Task: estimate the HSE06 result for Hf-site Y paired with H at an interstitial site ($\mathrm{Y_{Hf}}$–$\mathrm{H_{i}}$) in monoclinic hafnium dioxide (charge -1, spin 1/2, about C1 symmetry, nucleus: Hf with 7 O at 2.05 to 2.24 Å, 3.54 Å from the atom with the most spin) (remark: hardly checked against measurements for such a metal; this charge is never the stable one; the orbital term is left out, and may be large; the isotropic part lacks core polarization).
Answer: smallest-magnitude principal value of the ¹⁷⁷Hf hyperfine tensor 12.7 MHz, ¹⁷⁷Hf HFC principal value A$_{ii}$ (second largest in magnitude) 13.8 MHz and largest-magnitude principal value of the ¹⁷⁷Hf hyperfine tensor 13.9 MHz